Computed values

| formula | space group | case | method | change in volume [%] |
|---|---|---|---|---|
| Ti2InC MAX phase | - | under 2.5 GPa | PBEsol | -1.705 |
| 2H-CuInO2 | P63/mmc | at 2 GPa | PBEsol | -1.529 |
| AlB2-type vanadium diboride | P6/mmm | under 5 GPa | PBEsol | -1.626 |
| Be | P63/mmc | at 3 GPa | PBEsol | -2.300 |
| T2-MgAl2C2 | P-3m1 | under 8 GPa | PBEsol | -5.175 |
| KYS2 | R-3m | under 4 GPa | PBEsol | -6.947 |
| rutile germanium(IV) oxide | - | under 6 GPa | PBEsol | -2.480 |
| rhombohedral lanthanum aluminium oxide | - | under 12 GPa | r2SCAN | -5.171 |
| alpha-zirconium | - | under 1.5 GPa | PBEsol | -1.493 |
| zinc monoxide | - | under 4 GPa | PBEsol | -2.542 |
| rhodium(IV) oxide | P42/mnm | under 3 GPa | PBEsol | -1.104 |
| α-tungsten monocarbide | - | under 5 GPa | PBEsol | -1.191 |